Computed values

| formula | space group | system | functional | energy relative to the unstrained cell [meV/atom] | uniaxial stress, positive in tension [GPa] |
|---|---|---|---|---|---|
| InGa5P3As3 | No. 6 | under uniaxial strain of -4.5% in the [100] direction, other dimensions fixed | MACE-MPA-0 (machine-learned potential) | 19.69 | -6.207 |